- amorphous silicon-boron-carbon-hydrogen (37 at.% Si, 18 at.% B, 5 at.% C and 40 at.% H, mass density 2.195 g cm⁻³): r2SCAN+rVV10 (remark: a learned potential made the glass; the alloy has partly unmixed) constant-volume specific heat (harmonic approximation, 100 K) 0.323 J g⁻¹ K⁻¹, constant-volume specific heat (harmonic approximation, 150 K) 0.518 J g⁻¹ K⁻¹, constant-volume specific heat (harmonic approximation, 200 K) 0.691 J g⁻¹ K⁻¹, constant-volume specific heat (harmonic approximation, 250 K) 0.839 J g⁻¹ K⁻¹, constant-volume specific heat (harmonic approximation, 300 K) 0.964 J g⁻¹ K⁻¹, constant-volume specific heat (harmonic approximation, 400 K) 1.15 J g⁻¹ K⁻¹